DFT results

Compound & Space group & Case & Theory & Remark & Result & measured \\
\hline
Mg(IO3)2 & P21 & - & r2SCAN meta-GGA & - & ν of the strongest IR band 745 1/cm; integrated IR intensity (strongest peak) 1177 km/mol; combined IR intensity of all vibrational modes 4973 km/mol; ωLO,max 864 1/cm & - \\
BiMg2O2(PO4) & Pnma & at a temperature of 300 K & r2SCAN meta-GGA & - & upper cut-off frequency enclosing 50% of the integrated spectral thermal conductivity κ(ω) for 100 nm grains 97 1/cm; upper cut-off frequency enclosing 90% of the integrated spectral thermal conductivity κ(ω) for 100 nm grains 326 1/cm & - \\
Sr2PdF6 & Cmce & - & r2SCAN meta-GGA & - & r.m.s. amplitude of vibration of strontium parallel to the a axis at 298 K 0.091 Å; √⟨u_b²⟩ of Sr at 298 K 0.087 Å; 298 K rms displacement ⟨u_c²⟩^(1/2) of strontium atoms 0.087 Å; r.m.s. amplitude of vibration of palladium parallel to the a axis at 298 K 0.077 Å; √⟨u_b²⟩ of Pd at 298 K 0.091 Å; 298 K rms displacement ⟨u_c²⟩^(1/2) of palladium atoms 0.091 Å & - \\
orthorhombic perovskite YScO3 & - & - & r2SCAN meta-GGA & - & fixed-lattice dE_CBM/dT at 300 K -0.42 meV/K; CBM ZPR (fixed lattice) -333 meV; CB edge energy shift ΔEc at 300 K excluding lattice expansion -400 meV & - \\
MoCo2B4 & Immm & - & r2SCAN meta-GGA & - & energy below which phonons contribute half of the electrical resistivity at 77 K 24 meV & - \\
SrTaF7 & P2_1/m & - & HSE06 hybrid DFT & - & electronic part of the relative permittivity (εel) 2.31; real part of the refractive index 1.52; birefringence δ 0.024; electronic zero-frequency reflectivity R(0) 0.043; electronic polarizability αe 8.55 Å³ per formula unit & - \\
ZnGa2SeS3 & P1 & - & r2SCAN meta-GGA & signs depend on the cell's orientation & optical-phonon contribution to the Pockels tensor element r41 0.39 pm/V; optical-phonon contribution to the Pockels tensor element r52 0.37 pm/V; optical-phonon contribution to the Pockels tensor element r63 0.28 pm/V; optical-phonon contribution to the Pockels tensor element r11 0.17 pm/V; optical-phonon contribution to the Pockels tensor element r53 0.13 pm/V; optical-phonon contribution to the Pockels tensor element r31 0.03 pm/V & - \\
Li2RhF6 & P4_2/mnm & - & r2SCAN meta-GGA & In frozen waves, with the same functional and other k-points, the mode nearest to the one at 516i cm⁻¹ lies at 483i, so that frequency is doubtful; In frozen waves, with the same functional and other k-points, the mode nearest to the one at 470 cm⁻¹ lies at 429, so that frequency is doubtful & elastic bulk modulus 57 GPa & - \\
Sr2PrSbO6 & P2_1/c & - & r2SCAN meta-GGA & - & static εr 18 & Sr2PrSbO6 (tetragonal): static permittivity 11 (at 1 MHz) \\
Cd4Te3Se & Pmm2 & at a temperature of 300 K & r2SCAN+rVV10 & - & a-axis phonon thermal conductivity κph 4.0 W/mK; LTC along the b-axis 3.6 W/mK; c-axis lattice thermal conductivity 3.7 W/mK & - \\
Na2Zn(SeO4)2·2H2O & P-1 & - & r2SCAN meta-GGA & - & F_vib(50 K) 120 meV per atom; F_vib(100 K) 119 meV per atom; F_vib(200 K) 109 meV per atom; F_vib(298 K) 93 meV per atom; F_vib(600 K) 14 meV per atom; F_vib(1000 K) -140 meV per atom & - \\
Mg30CdZnO32 & P4/mmm & - & r2SCAN meta-GGA & - & ωLO,max 713 1/cm & - \\